First-principles data

formula & method & remark & result \\
\hline
formation of the PO⁺/OH⁻ ion pair in electron collisions with free PO(OH) molecules & CCSD(T)//ωB97X-D3(BJ) & not checked against measurements & thermochemical threshold energy at 0 K 11.30 eV \\
one W atom on free-standing pristine monolayer WSe₂ in the 1H phase, under 6% biaxial tension & r2SCAN+rVV10 & not checked against measurements & barrier to pass through the sheet from its deepest site 3.09 eV \\